| compound | space group | case | method | remark | result |
|---|---|---|---|---|---|
| atomic H on the stepped Rh(211) surface | - | H areal density 1.4 nm⁻², minimum-energy site | RPBE on rescaled rev-vdW-DF2 geometries | the same calculation in rev-vdW-DF2 missed its lab check on pure metals | reaction energy for 1/2 H$_2$(g) → H(ads) (negative means exothermic) -0.45 eV |
| hexagonal Pd$_2$Si (palladium silicide) | P-62m, no. 189 | Cl$_{\mathrm{i}}$ diffusion, on the way Cl takes a site of Pd and pushes that atom out, at the highest saddle for diffusion in three dimensions, Cl next to 1 Si and 4 Pd, host Si/Pd displaced off the lattice sites | r²SCAN | - | minimum Cl-Si distance 2.22 Å; minimum Cl-Pd distance 2.43 Å; off-center displacement of Cl from the vacancy at the nearest ideal Si site 0.73 Å; separation between the chlorine atom and the closest vacant palladium lattice site 2.6 Å; chlorine hopping distance 2.82 Å |